Calculated properties

Task: estimate the DFT-PBEsol result for a neutral Mg vacancy defect (VMg) in cubic BaCaMgZn (F-43m, #216) (32-atom supercell).
Answer: density of states within about 0.4 eV of the Fermi level 0.868 states/eV per atom

Q: What does PET-OMAD-S (machine-learned potential) give for Pt2Cu13 (P-1)?
A: The volume is 11.9 Å³/atom.

Task: estimate the r²SCAN+SOC result for a neutral Li interstitial in Zn4S2SeTe (I-4) (32-atom cell, from the pure elements) (remark: doubtful: it includes the strain energy of another functional's geometry).
Answer: defect formation energy 0.99 eV

Q: What does DFT-PBEsol give for a neutral Zr self-interstitial (Zr_i) in tetragonal Zr2TiGeO8 (I-4, #82) (24-atom supercell)?
A: The calculated gap between filled and empty levels is 0.056 eV.

Task: estimate the DFT (r2SCAN) result for monoclinic CdPd8Te6 (Cm, #8) (two dopants in close proximity).
Answer: density of states within about 0.4 eV of the Fermi level 0.484 states/eV per atom

Q: What does mTASK give for a neutral Ir vacancy defect (VIr) in rhombohedral Ru2IrNiAl4 (R-3m, #166) (32-atom supercell)?
A: The density of states within about 0.4 eV of the Fermi level is 0.183 states/eV per atom.

Task: estimate the DFT-PBEsol result for monoclinic Ta3Ru4Ga (C2/m, #12).
Answer: volume 14.9 Å³/atom

Task: estimate the PET-OMat-S (machine-learned potential) result for a neutral Sc vacancy in ScSbO4 (I41md) (24-atom cell, from the pure elements).
Answer: defect formation energy 14.05 eV

Task: estimate the DFT (r2SCAN) result for a Cd atom occupying a Cu lattice site (CdCu) in tetragonal BeCu2SiTe4 (I-42m, #121) (x_Cd = 25%).
Answer: lattice constant a 5.950 Å, lattice constant c 12.00 Å, mean distance from the doped site to its 4 nearest neighbours 2.776 Å and change in volume per atom 5.763 %

Q: What does DFT-PBEsol give for a Pb atom occupying an As lattice site (PbAs) (site 1 of 2) in hexagonal Sc4As3Te (P63/mmc, #194) (1 out of 18)?
A: The density of states within about 0.4 eV of the Fermi level is 0.294 states/eV per atom.

Q: What does hybrid DFT (HSE06) give for MnIr2Al3 (P4/mmm)?
A: The calculated band gap is 0.00 eV.

Q: What does DFT-PBEsol give for the (100) surface of InGa4PAs4 (Imm2) (8.1 Å film)?
A: The electron affinity is 4.07 eV.

Task: estimate the optB88-vdW result for the (1 0 0) tetragonal ZrNbGa surface (P4/nmm, #129) (7.6-Å-thick slab).
Answer: work function 3.91 eV

Task: estimate the HISS result for the (0 0 1) orthorhombic TaPt2 surface (Pnma, #62) (17.0-Å-thick slab).
Answer: calculated band gap 0.00 eV

Task: estimate the hybrid DFT (HSE06) result for the (11-20) rhombohedral SrAg2Zn surface (R3m, #160) (6.8-Å-thick slab) (remark: doubtful: the cells may differ in a second way, such as a distortion that only some of them made, so their differences needn't come from the stated change).
Answer: density of states within about 0.2 eV of the Fermi level 0.430 states/eV per atom

Q: What does DFT (LDA) give for the (1 0 0) tetragonal VCr7 surface (I4/mmm, #139) (4.0-Å-thick slab)?
A: The density of states within about 0.2 eV of the Fermi level is 1.284 states/eV per atom.